Calculated properties

At the B3LYP-D4/C-PCM level, the fourth transition state in the aqueous cleavage of the Si-O bond of Si(OH)2F-OSiH3 (a cluster model of SiO2) by acid hydrolysis with H3O⁺ (4 further explicit waters, etchant at 1 mol/L, associative path; at this point: Si-O breaks) shows a Si-O bond distance (bond to the leaving group) of 2.295 Å and an imag. freq. (abs. value) of 128 cm-1.
According to B3LYP-D4/C-PCM, aqueous Si(CH3)2(OSi(CH3)3)-OSi(CH3)3 (before any attack on the bond shown by the dash) has a Si-O bond distance (bond to the leaving group) of 1.647 Å.
According to B3LYP-D4/C-PCM, the second transition state in the aqueous cleavage of the Si-O bond of SiF3-OSi(OH)3 (a cluster model of SiO2) by NH2O⁻ (3 further explicit waters, etchant at 1 mol/L, associative path; at this point: Si-O forms) has a Si-O bond distance (bond to the leaving group) of 1.658 Å, an imag. freq. (abs. value) of 68 cm-1, a Si-O distance (forming bond) of 2.959 Å and a ∠(forming bond, bond to LG) of 174 deg.
According to B3LYP-D4/C-PCM, the third transition state in the aqueous cleavage of the Si-O bond of Si(OH)2F-OSi(OH)3 (a cluster model of SiO2) by water (helped by H2PO4⁻) (3 further explicit waters, etchant at 1 mol/L, associative path; at this point: H transfer) has a Si-O bond distance (bond to the leaving group) of 1.867 Å and an imag. freq. (abs. value) of 657 cm-1.
According to B3LYP-D4/C-PCM, the second transition state in the aqueous cleavage of the Si-O bond of Si(OH)2F-OSiH3 (a cluster model of SiO2) by water (helped by acetic acid) (3 further explicit waters, etchant at 1 mol/L, associative path; at this point: 2 H transfers) has a Si-O bond distance (bond to the leaving group) of 1.658 Å and an imag. freq. (abs. value) of 688 cm-1.
According to B3LYP-D4/C-PCM, the first intermediate in the aqueous cleavage of the Si-O bond of Si(OH)3-OSiH3 (a cluster model of SiO2) by H3PO4 with H3O⁺ (3 further explicit waters, etchant at 1 mol/L, its parts already together, associative path; at this point: adduct) has a Si-O bond distance (bond to the leaving group) of 1.632 Å.
At the B3LYP-D4/C-PCM level, the first transition state in the aqueous cleavage of the Si-O bond of Si(OSiH3)2F-OSiH3 (a cluster model of SiO2) by water (helped by F⁻) (3 further explicit waters, etchant at 1 mol/L, associative path; at this point: Si-O forms) shows a Si-O bond distance (bond to the leaving group) of 1.620 Å, an imag. freq. (abs. value) of 139 cm-1, a Si-O distance (forming bond) of 2.321 Å and a ∠(forming bond, bond to LG) of 82 deg.
According to B3LYP-D4/C-PCM, the second transition structure along the aqueous pathway for HF-facilitated Si–O scission by water in SiO₂ modeled as a Si(OH)₂F-OSi(OH)₃ cluster (3 further explicit waters, etchant at 1 mol/L, associative path; at this point: Si-O breaks and 3 H transfers) has a Si-O bond distance (bond to the leaving group) of 1.903 Å and an imag. freq. (abs. value) of 297 cm-1.
According to B3LYP-D4/C-PCM, the first intermediate in the aqueous cleavage of the Si-O bond of SiF3-OSi(CH3)3 (a cluster model of a silylated oxide or low-k film) by HF2⁻ (3 further explicit waters, etchant at 1 mol/L, associative path; at this point: adduct) has a Si-O bond distance (bond to the leaving group) of 1.645 Å.
At the B3LYP-D4/C-PCM level, the sixth intermediate in the aqueous cleavage of the Si-O bond of Si(NH2)2(OH)-OSiH3 (a cluster model of silicon oxynitride) by water (helped by H3PO4) (3 further explicit waters, etchant at 1 mol/L, associative path; at this point: adduct) shows a Si-O bond distance (bond to the leaving group) of 1.718 Å.
According to B3LYP-D4/C-PCM, the second transition state in the aqueous cleavage of the Si-O bond of SiH-O at a corner of the cage Si4O6, whose other corners bear H (a cluster model of hydrogen silsesquioxane) by OH⁻ (3 further explicit waters, etchant at 1 mol/L, associative path; at this point: 2 H transfers) has a Si-O bond distance (bond to the leaving group) of 1.786 Å and an imag. freq. (abs. value) of 650 cm-1.
At the ωB97X-D3(BJ) level, the gas-phase reaction SiCl(CH3)3 + Si(OH)(OSiH3)3 → Si(OH)(CH3)3 + SiCl(OSiH3)3 (second reactant: a molecular model of a lone silanol; surface modeled: silica) shows a length of the newly formed Si–O bond in the first product of 1.66 Å, a MBO(Si–O) for the new bond in the first product of 1.19, a Hirshfeld charge of Si in the first product of 0.44 e, a length of the newly formed Si–Cl bond in the second product of 2.06 Å, a Mayer bond order between the newly bonded Si and Cl atoms in the second product of 1.12 and a Hirshfeld (stockholder) charge on the reaction-centre Si of the second product of 0.57 e.
At the B3LYP-D4/C-PCM level, the first transition state encountered when HF and H₃O⁺ jointly cleave the Si-O bond of Si(OSiH₃)₂(OCH₃)-OSiH₃ (a cluster representing SiO₂) in aqueous solution (3 further explicit waters, etchant at 1 mol/L, its parts already together, associative path; at this point: Si-F forms and 3 H transfers) shows a Si-O bond distance (bond to the leaving group) of 1.602 Å, an imag. freq. (abs. value) of 242 cm-1, a Si-F distance (forming bond) of 2.313 Å and a ∠(forming bond, bond to LG) of 83 deg.
At the B3LYP-D4/C-PCM level, the intermediate in the aqueous cleavage of the Si-O bond of Si(OH)3-OB(OH)3⁻ (a cluster model of borosilicate glass) by acid hydrolysis with H3O⁺ (3 further explicit waters, etchant at 1 mol/L, associative path; at this point: adduct) shows a Si-O bond distance (bond to the leaving group) of 1.846 Å.
At the B3LYP-D4/C-PCM level, the fourth intermediate in the aqueous cleavage of the Si-O bond of SiF3-OB(OH)3⁻ (a cluster model of borosilicate glass) by H3PO4 (3 further explicit waters, etchant at 1 mol/L, associative path; at this point: adduct) shows a Si-O bond distance (bond to the leaving group) of 1.930 Å.
At the B3LYP-D4/C-PCM level, the intermediate in the aqueous cleavage of the Si-O bond of Si(NHSiH3)(OSiH3)(OH)-OSiH3 (a cluster model of silicon oxynitride) by HF with H3O⁺ (3 further explicit waters, etchant at 1 mol/L, its parts already together, associative path; at this point: adduct) shows a Si-O bond distance (bond to the leaving group) of 1.648 Å, a d(Si–F) of the new bond of 1.708 Å and an angle between the newly formed bond and the leaving-group bond of 93 deg.